Computed values

PBEsol predicts that monoclinic La2YBiTe2 (C2) has a polycrystalline transverse sound velocity of 1.974 km s⁻¹ and a Debye characteristic temperature from elastic data of 206.8 K.

MACE-MPA-0 (machine-learned potential) predicts that cubic V12Ga2NiPd (Fm-3) has a polycrystalline transverse sound velocity of 2.688 km s⁻¹ and a Debye characteristic temperature from elastic data of 377.6 K.

PET-MAD-S 1.6 (machine-learned potential) predicts that triclinic ordered Ba2Sn0.75Ge0.25P2 (P1) has a polycrystalline transverse sound velocity of 2.073 km s⁻¹ and a Debye characteristic temperature from elastic data of 217.5 K.

r2SCAN gives orthorhombic Y3ScBiTe3 (Amm2) a polycrystalline transverse sound velocity of 2.183 km s⁻¹ and a Debye characteristic temperature from elastic data of 236.2 K.

PBEsol gives Ru3PtZn (C2/c) a polycrystalline transverse sound velocity of 3.057 km s⁻¹ and a Debye characteristic temperature from elastic data of 425.5 K.

PET-MAD-S 1.6 (machine-learned potential) gives monoclinic ordered Cs0.5K0.5ZnSb0.5P0.5 (C2/m) a polycrystalline transverse sound velocity of 2.347 km s⁻¹ and a Debye characteristic temperature from elastic data of 249.4 K.

r2SCAN predicts that rhombohedral ZrTiV3Ir (R3m) has a polycrystalline transverse sound velocity of 3.022 km s⁻¹ and a Debye characteristic temperature from elastic data of 402.4 K.

MACE-MPA-0 (machine-learned potential) predicts that triclinic ordered Cd0.25Zn0.375Hg0.375S0.75Se0.25 (P1) has a polycrystalline transverse sound velocity of 1.774 km s⁻¹ and a Debye characteristic temperature from elastic data of 203.0 K.

PET-OMat-S (machine-learned potential) predicts that Hf5ZrAlAs2 (Amm2) has a polycrystalline transverse sound velocity of 2.322 km s⁻¹ and a Debye characteristic temperature from elastic data of 285.3 K.

SevenNet-0 (machine-learned potential) predicts that tetragonal Ce4TeSe3F4 (I4mm) has a polycrystalline transverse sound velocity of 2.025 km s⁻¹ and a Debye characteristic temperature from elastic data of 244.3 K.

PET-OMAD-S (machine-learned potential) gives monoclinic ordered LiSrAs0.25P0.75 (Pm) a polycrystalline transverse sound velocity of 2.856 km s⁻¹ and a Debye characteristic temperature from elastic data of 339.1 K.

PBEsol gives monoclinic ordered Zn0.5Cd0.5GePAs (C2) a polycrystalline transverse sound velocity of 2.767 km s⁻¹, a Debye characteristic temperature from elastic data of 326.1 K and a directionally averaged hole effective mass (harmonic mean) of 0.097 m_0.